Simulation summary

[DFT (LDA)] trigonal TaHfS₃Se [P3m1], fixed VHfS₃Se cell: density of states within about 0.2 eV of the Fermi energy = 0.410 states/eV per atom
[DFT (LDA)] cubic Pd₃In [Pm3̄m], +1.5% biaxial strain in (111), no Poisson relaxation: density of states within about 0.2 eV of the Fermi energy = 0.832 states/eV per atom, average Fermi velocity = 3.485 10⁵ m/s, strain energy per atom = 8.852 meV per atom, avg. in-plane stress (+ = tension) = 5.924 GPa
[mBEEF] AuPt [P-6m2]: density of states within about 0.2 eV of the Fermi energy = 1.164 states/eV per atom, average Fermi velocity = 3.340 10⁵ m/s
[DFT (r2SCAN)] monoclinic Ag₃PdNi [P2/m], P = 8 GPa: density of states within about 0.2 eV of the Fermi energy = 0.492 states/eV per atom
[DFT (PBEsol)] trigonal CoPdNi₄ [P3m1], uniaxial strain ∥ [112̄0]: +2.4%: density of states within about 0.2 eV of the Fermi energy = 1.427 states/eV per atom, spin polarisation near the Fermi level = -74.81 %, largest single-site spin moment (m_max) = 1.767 μB, strain energy per atom = 5.171 meV per atom, uniaxial stress (+ tensile, − compressive) = 5.685 GPa
[DFT (PBEsol)] orthorhombic Mg₄YSc₃Ir₂ [Amm2], biaxially strained by -0.75% in the (010) plane (remark: doubtful): density of states within about 0.2 eV of the Fermi energy = 0.529 states/eV per atom
[N12] YPt2Pd [P4/mmm]: density of states within about 0.2 eV of the Fermi energy = 0.701 states/eV per atom, average Fermi velocity = 3.863 10⁵ m/s
[r2SCAN+D3(BJ)] Ca4AlAs [P4/mmm]: density of states within about 0.2 eV of the Fermi energy = 0.402 states/eV per atom
[hybrid DFT (HSE06)] hexagonal SrMg₃Cu₂ [P6/mmm], fixed SrMg₃Ag₂ cell: density of states within about 0.2 eV of the Fermi energy = 0.442 states/eV per atom
[WC] Nb₂GaC MAX phase: density of states within about 0.2 eV of the Fermi energy = 0.426 states/eV per atom
[DFT (PBEsol)] PdCu4Sb [F-43m], +1.12% shear strain between [001] and [110]: density of states within about 0.2 eV of the Fermi energy = 0.395 states/eV per atom, strain energy per atom = 0.239 meV per atom, shear stress σs = 0.523 GPa
[DFT (PBEsol)] cubic perovskite BaFeO₃: density of states within about 0.2 eV of the Fermi energy = 0.230 states/eV per atom, spin polarisation near the Fermi level = -23.28 %, largest single-site spin moment (m_max) = 2.837 μB
[revTPSS] cubic CoPtSi [F4̄3m], fixed IrPtSi cell: density of states within about 0.2 eV of the Fermi energy = 0.558 states/eV per atom, average Fermi velocity = 5.380 10⁵ m/s, largest single-site spin moment (m_max) = 0.000 μB
[hybrid DFT (HSE06)] Ba2Al3Ag [R-3m]: density of states within about 0.2 eV of the Fermi energy = 0.455 states/eV per atom
[DFT (r2SCAN)] hexagonal Ir₃Pd₃Ge₂Si [P6̄]: density of states within about 0.2 eV of the Fermi energy = 0.605 states/eV per atom
[PBEsol+SOC] rhombohedral Sc₂TeSe [R3m]: density of states within about 0.2 eV of the Fermi energy = 0.286 states/eV per atom, average Fermi velocity = 2.504 10⁵ m/s
[N12] hexagonal TiPdGe [P6̄2m], uniaxial strain ∥ [112̄0]: +1%: density of states within about 0.2 eV of the Fermi energy = 0.478 states/eV per atom, strain energy per atom = 0.685 meV per atom, uniaxial stress (+ tensile, − compressive) = 1.598 GPa
[DFT (r2SCAN)] rhombohedral CuInGe₂O₆ [R3]: density of states within about 0.2 eV of the Fermi energy = 0.638 states/eV per atom
[DFT (PBEsol)] cubic LiMoOsAl [F4̄3m]: density of states within about 0.2 eV of the Fermi energy = 0.130 states/eV per atom, shear modulus (VRH average) = 99.23 GPa, Young's modulus (Voigt–Reuss–Hill average) = 255.6 GPa, C11 = 281.5 GPa, C12 = 160.9 GPa, C44 = 138.5 GPa
[hybrid DFT (HSE06)] L21 TaNi₂Ga: density of states within about 0.2 eV of the Fermi energy = 0.333 states/eV per atom, average Fermi velocity = 5.365 10⁵ m/s
[DFT (PBEsol)] tetragonal WVPd₄ [P4/mmm]: density of states within about 0.2 eV of the Fermi energy = 0.888 states/eV per atom, shear modulus (VRH average) = 94.65 GPa, Young's modulus (Voigt–Reuss–Hill average) = 249.1 GPa, C11 = 401.1 GPa, C12 = 96.36 GPa, C13 = 177.6 GPa
[r2SCAN+SOC] tetragonal CaPtN [P4₂/mmc], +4.5% biaxial strain in (110), no Poisson relaxation: density of states within about 0.2 eV of the Fermi energy = 0.319 states/eV per atom, strain energy per atom = 44.45 meV per atom, avg. in-plane stress (+ = tension) = 8.538 GPa
[WC] rhombohedral Ir₃Pd [R3̄m]: density of states within about 0.2 eV of the Fermi energy = 1.095 states/eV per atom, average Fermi velocity = 4.828 10⁵ m/s
[DFT (r2SCAN)] tetragonal TaRh₂Ga [P4/mmm]: density of states within about 0.2 eV of the Fermi energy = 0.447 states/eV per atom, average Fermi velocity = 6.397 10⁵ m/s, ħω_p (directional average) = 6.143 eV, Drude ħω_p (ab-plane component) = 6.156 eV, free-carrier plasma energy in the c direction = 6.117 eV, orientation-averaged ρλ product = 9.416 10⁻¹⁶ Ω m²